Simulation summary

Crystal, Space group, Case, Functional, Remark, Average distance between the defect Si atom and 3 neighboring O atoms [angstrom], N-Si bond distance at the defect site [angstrom]
HfO2 (hafnium oxide), Pca21, "Si incorporated on the Hf sublattice neighboring N incorporated on the O sublattice, charge -1, at a 4-fold site of O, C1 symmetry", HSE06 at r2SCAN's lattice, the structure may be metastable in r2SCAN, 1.681, 1.756